Calculated properties

Within PBEsol on rescaled r2SCAN geometries, a B interstitial defect in niobium disilicide [P6222] (B2H6 and H2 partial pressures of 1 bar each, compound formation neglected) (remark: not checked against measurements) is found to have a log10 of the solubility in B atoms per host atom (100 °C) of -6.7.
Within rev-vdW-DF2, H2O adsorbed on Ir(111) precovered with 1.9 (EtCp) per nm² (1.61 nm² cell) (remark: this method missed its lab check on clean surfaces; the clean surface's cell may differ in width; it binds differently on the clean surface) is found to have a change in adsorption energy from the clean surface (positive if weaker) of 0.04 eV.
A Cl atom (bonded to 3 Cu of the surface; one of 2 alike) of the adsorbed product of the step MoCl4* → MoCl3* + Cl* (earlier: MoCl5 dissociates at its bond to Cl) on adsorbate-free Cu(111) (adsorption density 1.14 nm⁻²) was studied in r2SCAN+rVV10 (remark: the product may have lower forms), where its shortest bond length Cl-Cu (to the surface) equals 2.36 Å, its longest bond length Cl-Cu (to the surface) equals 2.37 Å and its height above the adsorbate-free surface's top heavy atom equals 1.9 Å.
Ti_Zn-doped Zn2SnO4 (P4122) at 6.25% site fraction, 1.5×10²¹ Ti/cm³ (neutral dopant in a periodic supercell, site coordinated by 6 O, undoped r2SCAN lattice parameters, site symmetry 2, without SOC) was studied in r²SCAN (remark: not checked against measurements; the Fermi level is uncertain), where its Fermi level above the conduction band edge equals 1.351 eV.
Within GGA-PBEsol, the band of the Si-O stretch of OH bonded to Si (mixed with the motion of the slab's own bonds; one mode per cell) at the reacting site before the step O-HfCl3* + MeOH → O-HfCl2(OMe)* + HCl (earlier: HfCl4 binds at O-H and loses Cl as HCl) on α-cristobalite SiO2(101) with a single-silanol density of 4.9 nm⁻² (A_cell = 1.6 nm²) (remark: not checked against measurements) is found to have an infrared intensity (per cell, field normal to the surface) of 2.5 km/mol.
ZrCp(NMe2)3 adsorbed on fluorinated rutile SnO2(110), with 4.7 terminal F and 4.7 bridging F per nm² (0.78 intact molecules per nm²) was studied in r2SCAN+rVV10 (remark: the gap nearly closes, so it's sensitive to the cell and method; a lower structure may have been missed; at best metastable, as a reacted form is lower in r2SCAN+rVV10), where its net Bader charge on the adsorbate equals 1.31 e, its vacuum level shift on adsorption equals -3.75 eV and its magnitude of the adsorbate's Hirshfeld spin moment equals 1.39 μB.
The reaction Si-O + H2S → Si-SH + H-O of one molecule with one Si-O bond in Si32P4O74 supercell representing PSG with Si/P = 8 (for cleavage of one 1.63 Å bond selected for a low transition-state energy, where the attacked Si has 4 O neighbors and the departing O has 2 Si neighbors, with an Si–O–Si angle of 127°) was studied in r2SCAN+rVV10 (remark: not checked against measurements; the glass is a bond-switching model), where its energy of the molecule beside the bond before it reacts (relative to the free gas and the empty glass) equals -0.33 eV.
Within ωB97M-V/SMD//B3LYP-D4 with no outer waters, the aqueous conversion of [Bi(C2H3N3)2(H2O)6]³⁺ (square antiprismatic, singlet, ligand bound by 2 ring N, protonated at ring N ×2) to [Bi(C2H3N3)2(H2O)5]³⁺ (pentagonal bipyramidal, singlet, ligand bound by 2 ring N, protonated at ring N ×2) (balanced by liquid water; ligand, in any protonation state: 1,2,4-triazole) (remark: not checked against measurements) is found to have a standard Gibbs energy change at 25 °C of 5.4 kJ/mol.
Within PBE0-D3(BJ)/SMD//B3LYP-D4, water attack on the SiN_x model cluster Si(NH2)3-NH2 in the aqueous phase with rupture of the Si–N bond (pure water, 6 explicit water molecules added, associative alternative to the lowest pathway identified) (remark: this method missed its lab check; ωB97M-V's Si-N barriers are far below those from measured etch rates) is found to have a Gibbs energy barrier at 25 °C (largest rise from the reactants or any minimum reached first) of 67.3 kJ/mol.
Within r2SCAN+rVV10, an antiparallel bilayer of CdI2-type ZnCl2 in AbC CbA stacking (bottom-up stacking notation, uppercase anions) (remark: not checked against measurements) is found to have an energy relative to AbC AcB stacking of 47.87 meV per unit cell and an interlayer spacing between the facing atomic planes of 3.650 Å.
A Ga atom (bonded to 4 O; 3.65 Å from the defect) at interstitial H (charge +1; as a hydroxyl; nearest metals Ga at 2.4 Å, Zn at 2.7 Å, In at 2.7 Å, Ga at 2.8 Å and In at 3.2 Å) in a-InGaZnO (In:Ga:Zn = 3:2:1) was studied in LAK on r2SCAN geometries (remark: such values missed their lab check; a learned potential made the glass), where its quadrupole coupling C_Q of ⁷¹Ga equals 12.8 MHz.
the gas-phase ligand exchange Co(Me-amd)2 + BH3 → CoH(Me-amd) + BH2N(C(CH3)(NCH3))(CH3) (Me-amd: N,N'-dimethylacetamidinate) was studied in transition-state theory with Eckart tunneling on r2SCAN-D4//ωB97X-D3(BJ) (remark: not checked against measurements; in ωB97M-V at 300 °C it's limited by collisions, so only an upper bound; a far lower saddle may exist; overstated, as the saddle lies below the reactants; the pair may be trapped as a complex; a second search found a slower path, over a saddle), where its log10 of the rate constant in cm³ molecule⁻¹ s⁻¹ (100 °C, high-pressure limit) equals -9.2, its log10 of the rate constant in cm³ molecule⁻¹ s⁻¹ (200 °C, high-pressure limit) equals -9.2, its log10 of the rate constant in cm³ molecule⁻¹ s⁻¹ (300 °C, high-pressure limit) equals -9.1 and its log10 of the rate constant in cm³ molecule⁻¹ s⁻¹ (400 °C, high-pressure limit) equals -9.1.
an intermediate of the gas-phase protolysis Rh(hfac)(CO)2 + (CH3)2NNH2 → Rh(CH3N(CH3)NH)(CO)2 + Hhfac (singlet, whose only reacting bonds are the old H-N and the new Rh-N; Hhfac: hexafluoroacetylacetone (enol), hfac: hexafluoroacetylacetonate) was studied in PBE0-D3(BJ)//ωB97X-D3(BJ) (remark: not checked against measurements), where its enthalpy at 298 K relative to the separated reactants equals 0.9 kJ/mol.
Within r²SCAN, germanium (space group Fd-3m) substitutionally doped with magnesium to 3.4×10²⁰ atoms/cm³ (0.781 atomic percent) (periodic dopants in charge state q = 0, undoped lattice parameters from r2SCAN, w/o SOC, CB edge taken as Ec(L)) (remark: the same calculation in HSE06 missed its lab check; the band is ill-defined at some k-points) is found to have a rise of the absorption edge of 0.466 eV.
a polar orthorhombic Hf0.5Zr0.5O2(111) thin film (space group Pca2_1) with rhodium (111) top and bottom electrodes shorted together (6 cation planes thick, ordered alloy, fcc Rh strained to fit the film, abrupt single-domain model, polarization counted from cubic fluorite, with 1/2 O removed and 1/2 N added for each outermost cation at its top interface, polarized away from the top interface) was studied in r2SCAN+rVV10 (remark: not checked against measurements), where its out-of-plane electric field in the film (negative if it opposes the polarization) equals 2.2 MV/cm.
Within TASK, O_i close to the Si(001)–HfO2 boundary (0.5 Å into the amorphous HfO2 from interface 1, the upper (001) face of Si against HfO2, bonded to 1 Hf + 2 Si at charge 0, bonded to 1 Hf + 1 Si at charge -2) (remark: one site in one model; one charge is only metastable; includes a wider rearrangement of the stack; the defect moves or rebonds away from this site; not converged with the cell's size; the same calculation in HSE06 missed its lab check) is found to have a transition level above valence band of Si (0/-2) of 1.42 eV.
Within optB86b-vdW on r2SCAN geometries, Ti diffusing by the vacancy mechanism in zirconium disilicide [Cmcm] (substitutional on the Zr site, bound to V_Zr, lattice parameters c < a < b) (remark: the same calculation in r2SCAN missed its lab check) is found to have an activation energy of diffusion at a fixed vacancy concentration of 4.84 eV.
Within r²SCAN, aluminium arsenide [F-43m] (strained along the (111) plane normal, no lateral cell relaxation) is found to have a stiffness of the softest long-wavelength acoustic wave (at 15% tensile strain) of 19.2 GPa.
Within HSE06 (partly with r2SCAN force constants) + T-matrix and Boltzmann transport, a Rh-for-Zn substitution in zinc monoxide (charge q = 0, 2S = 3, n_def = 1×10²⁰ cm⁻³) (remark: the same calculation in r2SCAN missed its lab check; leaves out scattering by the defect's spin or reorientation) is found to have a mean phonon-defect scattering rate (1.5 THz) of 5.7 ns⁻¹, a mean phonon-defect scattering rate (2 THz) of 96 ns⁻¹, a mean phonon-defect scattering rate (3 THz) of 34 ns⁻¹ and a mean phonon-defect scattering rate (4 THz) of 36 ns⁻¹.
Within ωB97M-V//ωB97X-D3(BJ), gaseous Mn(OH)(hfac)⁻ (quintet, anion of: (hexafluoroacetylacetonato)(hydroxo)manganese) (remark: spin-contaminated) is found to have an electronic energy of the septet relative to the quintet of 0.18 eV.
Within r2SCAN+rVV10//rev-vdW-DF2, the reaction Rh(CH2CHCHCH2)(Cp)* → Rh(Cp)* + CH2CHCHCH2* on Rh(111) precovered with 10.2 O per nm² (lateral cell area: 1.57 nm²) (remark: the same calculation in rev-vdW-DF2 missed its lab check on clean surfaces' barriers; any barrier to entering the layer is left out; DFT didn't follow the whole path; the slab's lower magnetic state isn't used) is found to have an energy of the transition state relative to the gas-phase reactant of -0.74 eV.
Within B3LYP-D4/C-PCM with no outer waters, [Au(C3H3O4)(H2O)]⁰(aq) (linear, singlet, ligand bound by 1 carboxyl O, protonated at carboxyl O; ligand, in any protonation state: malonate) is found to have a bond length from Au to the ligand's carboxyl O of 2.032 Å and a bond length from Au to water of 2.084 Å.
Within PBEsol on HSE06 geometries, a defect pair of a Ge-for-Y substitution and a Si-for-Y substitution in cubic yttrium sesquioxide [Ia-3] (charge +1, spin 1/2, on the Y site with 6 O at a mean 2.28 Å and the Y site with 6 O at a mean 2.28 Å, about C1 symmetry, nucleus: Y with 6 O at 2.25 to 2.37 Å, 3.79 Å from the atom with the most spin) (remark: this charge is never the stable one) is found to have a net spin on the atom (in its Voronoi cell) of 0.008 electrons.
A Cl atom (bonded to 3 La of the surface) of reacted Si2Cl6 (split into Cl4Si2 (on La and O) and 2 × Cl (on La)) on pristine hexagonal La2O3(0001) (adsorption density 0.83 nm⁻²) was studied in HSE06 ΔSCF on r2SCAN+rVV10 geometries (remark: its lab check passed, but had no case like this; other products may be lower; a little less sure, as it converged slowly), where its core-level Cl 2p3/2 binding energy (from the vacuum level of the adsorbate-free surface, calibrated to one measured line) equals 202.45 eV.